Computed values

According to r2SCAN, Ca₂Pd₃ intermetallic (Immm, orthorhombic) has a cell length a of 4.506 angstrom, a b lattice parameter of 5.504 angstrom, a c-axis lattice parameter of 8.449 angstrom, a volumetric mass density of 6.330 g/cm³ and a mean nearest-neighbour distance of 2.755 angstrom.

According to HSE06, SnSi₇ (tin silicide) (Cm, monoclinic) ((001) plane strained biaxially by -1.6%) has a cell length a of 12.86 angstrom, a b lattice parameter of 3.875 angstrom, a c-axis lattice parameter of 6.893 angstrom, a volumetric mass density of 3.089 g/cm³, a mean nearest-neighbour distance of 2.355 angstrom and a smallest first-neighbour distance of tin of 2.508 angstrom.